DFT results

compound, case, functional, remark, energy of the transition state relative to the gas-phase reactant [eV], "energy of the transition state less that on the clean surface, both relative to the gas [eV]"
the reaction Ru(CH2CHCHCH2)(CO)3* → Ru(CH2CHCHCH)(CO)3* + H* on Ru(0001) precovered with 10.1 H per nm², 1.59 nm² cell, optB88-vdW//rev-vdW-DF2, the same calculation in rev-vdW-DF2 missed its lab check on clean surfaces' barriers; the search may have missed a lower arrangement of the layer, -2.59, 1.07